Task: estimate the DFT (PBEsol) result for the Re<sub>Mg</sub> defect in CaIrO3-type MgSiO<sub>3</sub> (25% Re).
Answer: net spin moment of the cell 1 μB

Task: estimate the HSE03 result for the (100) surface of CoPt<sub>5</sub> (No. 65) (7.7 Å film) (remark: doubtful: the cells may be in different spin or electronic states, so their differences needn't come from the stated change).
Answer: magnetic moment 0.55 μB per atom

Task: estimate the DFT (PBEsol) result for NaMnCl<sub>3</sub> (No. 148) (remark: doubtful).
Answer: electron effective mass 4.71 electron masses

Q: What does PBEsol+D3(BJ)+SOC give for the (100) surface of NaBaAgSnSe4 (I-4) (7.4 Å film)?
A: The ionization energy is 5.48 eV.

Q: What does N12 give for Li<sub>4</sub>SiGeS<sub>6</sub> (No. 8)?
A: The onset of strong absorption (10 per μm) is 4.008 eV, the reflectance at 589 nm is 16.59 %, the refractive index at 589 nm is 2.373, the extinction coefficient at 589 nm is 0.056, the refractive index at 193 nm is 2.339 and the extinction coefficient at 193 nm is 1.163.

Task: estimate the hybrid DFT (HSE06) result for the (11-20) surface of Ca<sub>2</sub>MgO<sub>3</sub> (No. 164) (8.1 Å film).
Answer: mean distance to the nearest neighbour 2.170 Å, distance between the film's outermost nuclei 6.610 Å and shortest distance between two atoms 1.996 Å

Q: What does DFT (r2SCAN) give for the (110) surface of TiVO<sub>4</sub> (No. 20) (13.8 Å film)?
A: The electron affinity is 5.14 eV.

Q: What does DFT (PBEsol) give for the (11-20) surface of wurtzite CdO (P63mc) (5.4 Å film)?
A: The mean distance to the nearest neighbour is 2.129 Å, the distance between the film's outermost nuclei is 3.687 Å and the shortest distance between two atoms is 2.101 Å.

Task: estimate the HSEsol result for the (11-20) surface of KTlI2 (R-3m) (7.4 Å film) (remark: doubtful: it includes the strain energy of another functional's geometry).
Answer: surface energy 0.18 J/m²

Task: estimate the MACE-MPA-0 (machine-learned potential) result for VPt3Zn2 (P4/mmm).
Answer: elastic constant C44 91.58 GPa, Poisson's ratio (Hill average) 0.327, longitudinal speed of sound in a polycrystal 4.492 km/s, transverse speed of sound in a polycrystal 2.278 km/s and elastic Debye temperature 312.4 K

Q: What does hybrid DFT (HSE06) give for GaMoO4F (P4/nmm)?
A: The theoretical smallest direct gap is 4.748 eV.

Q: What does DFT (r2SCAN) give for the V<sub>Cs</sub> (q = 0) defect in Cs<sub>2</sub>LiYI<sub>6</sub> (No. 225) (40-atom cell)?
A: The largest spin moment on one atom is 0.036 μB.

Q: What does MS0 give for Sc<sub>5</sub>Si<sub>2</sub>Te (No. 69)?
A: The density of states within about 0.4 eV of the Fermi level is 1.083 states/eV per atom.

Task: estimate the hybrid DFT (HSE06) result for RuRhPt<sub>2</sub>Al<sub>4</sub> (No. 99).
Answer: density of states within about 0.4 eV of the Fermi level 0.203 states/eV per atom

Q: What does hybrid DFT (HSE06) give for the Au<sub>Cu</sub> defect in Nb<sub>4</sub>CuSi (No. 124) (1 in 4)?
A: The substitution energy is -0.15 eV.

Task: estimate the GAM result for In<sub>2</sub>Sn<sub>5</sub> (No. 71) (remark: doubtful: it includes the strain energy of another functional's geometry).
Answer: formation energy 0.08 eV per atom